Simulation summary

Ti4Hf2AlBiO16 [P2/c] by r2SCAN+rVV10 => heat of formation -3.13 eV per atom
AgSr2AsI2 [P63/mmc] by r2SCANh => heat of formation -1.46 eV per atom
Sn2AlCuP4 [I-4] by DFT (r2SCAN) => heat of formation -0.28 eV per atom
NbTaZnO6 [C2/m] by r2SCAN0 => heat of formation -2.75 eV per atom
Zn12TiS13 [R3] by hybrid DFT (HSE06) => heat of formation -0.98 eV per atom
MgSrO2 [P63/mmc] by hybrid DFT (HSE06) => heat of formation -2.56 eV per atom
BiOs4ReTi6 [P4/nmm] by DFT (r2SCAN) => heat of formation -0.57 eV per atom
SnTaZr2ScC3 [P63mc] by DFT (r2SCAN) => heat of formation -0.89 eV per atom
BiHgSr2 [P4/mmm] by r2SCAN+rVV10 => heat of formation -0.87 eV per atom
W6IrAl5Bi6O36 [P321] by DFT (r2SCAN) => heat of formation -2.20 eV per atom
NiMgEr [P-62m] by DFT (r2SCAN) => heat of formation -0.28 eV per atom
Re3Mo4W4Si22 [C2/m] by DFT (r2SCAN) => heat of formation -0.35 eV per atom